First-principles data

crystal & space group & case & method & remark & classical capture barrier from the configuration-coordinate curves (hole capture at charge +4) [eV] & Marcus capture barrier (hole capture at charge +4) [eV] \\
\hline
monoclinic HfO2 & P21/c & P on O's site, on the O site with 3 Hf neighbours at a mean 2.08 Å, net spin 0 μB at charge +5 and 1 μB at charge +4, in a metastable form at charge +4 & HSE06 hybrid DFT & it has rearranged away from the named sites; one charge is never the lowest (negative U); the host also self-traps holes; such barriers missed their lab check, and real ones can be far lower & 0.06 & 0.16 \\